Computed values

Task: estimate the LAK on r²SCAN geometries result for an O atom (bonded to 1 Ga and 3 Zn; 3.78 Å from the defect) at interstitial H (charge +1; as a hydroxyl; nearest metals Zn at 2.5 Å, Zn at 2.6 Å, Zn at 2.6 Å, In at 2.7 Å and In at 3.2 Å) in amorphous InGaZnO4 with a low mass density of 5.24 g cm⁻³ (remark: such values missed their lab check; a learned potential made the glass; includes a lasting rearrangement of the glass).
Answer: quadrupole coupling C_Q of ¹⁷O 2.51 MHz